ReCl6 (rhenium chloride) (R-3), -2% uniaxial deformation along [0001] by rev-vdW-DF2 => mean density of states in a window of roughly ±0.2 eV centred on E_F 0.616 states/eV per atom, DOS spin polarization near E_F 68.27 %, maximum local spin moment 0.773 μB, ΔE vs. the undeformed cell 1.451 meV atom⁻¹, uniaxial stress (tension positive) -0.824 GPa
ScNbO4 (scandium niobium oxide) (P-4m2), under 4 GPa pressure by PBE (remark: doubtful) => CBM effective mass 0.62 mₑ